First-principles data

Compound; Symmetry; Method; Bulk modulus B [GPa]; expt.
Hf3Zr3C5N; P31m; PET-MAD-S 1.6 (machine-learned potential); 210; -
InPbI3; Cmcm; PET-OMAD-S (machine-learned potential); 19; -
YSc3In4Al4N12; P3m1; SevenNet-0+D3(BJ) (machine-learned potential); 179; -
CsCl-type LiAg; Pm-3m; PBE+D3(BJ); 54; -
AgCu3O2; Cmce; MACE-MPA-0 (machine-learned potential); 74; -
CuZnS2; P-4m2; PET-OMAD-S (machine-learned potential); 81; -
ScGaAl2O6; R3; DFT-LDA; 230; -
Cd3F2Br4; I4/mmm; PET-MAD-S 1.6 (machine-learned potential); 31; -
LaY3Se4; Pm-3m; DFT (PBE); 77; -
L12-ordered AgAu3; -; DFT (PBE); 127; -
C; Fd-3m; rSCAN; 455; bulk modulus 443 GPa (diamond)
ordered NiSi0.5Ge0.5; Pmc21; MACE-MPA-0 (machine-learned potential); 148; -
CsLaCdN2; Cmc21; PET-MAD-S 1.6 (machine-learned potential); 58; -
TiMoN; I41md; PET-OMat-S (machine-learned potential); 203; -
In2GaAl3P6; P31m; MACE-MPA-0 (machine-learned potential); 84; -
LiYAlSi2; Imm2; PET-OMat-S (machine-learned potential); 66; -
SnPb3Ge4; I-42m; PET-OMAD-S (machine-learned potential); 43; -
Ni3AgCu2Sn2; Cmmm; MACE-MPA-0 (machine-learned potential); 125; -
In3AsP2; Cc; PET-OMat-S (machine-learned potential); 54; -
FeCo4; I4/mmm; EAM (force field); 163; -
ordered BaSr0.5Ca1.5Hg2; Pm; MACE-MPA-0 (machine-learned potential); 23; -
Ru2Ir2CuAl3; I-4m2; PET-MAD-S 1.6 (machine-learned potential); 216; -
CoAgAs4; P21/c; PET-OMat-S (machine-learned potential); 94; -
indium antimonide (InSb); -; PBE+D3(BJ); 44; bulk modulus 47 GPa (zincblende)
Ir3Co8Ni3; P3m1; PET-OMat-S (machine-learned potential); 202; -
ordered In0.25Ga0.75Sb0.75As0.25; Amm2; PET-OMat-S (machine-learned potential); 44; -
ordered Mg0.25Cd0.25Zn0.5O; I-42m; SevenNet-0 (machine-learned potential); 117; -
ordered In0.5Ga0.5Sb; P3m1; MACE-MPA-0 (machine-learned potential); 44; -
InGaAl4P6; Cm; PET-OMAD-S (machine-learned potential); 79; -
Ta4SiC3; Pm-3m; MACE-MPA-0 (machine-learned potential); 310; -
strontium plumbate (SrPbO3); Imma; r2SCAN meta-GGA; 122; -
Cu2NiSn; Cmcm; MACE-MPA-0 (machine-learned potential); 123; -